Computed values

Task: estimate the r²SCAN result for GdOs2Si2 in I4/mmm.
Answer: bulk modulus B_0 171 GPa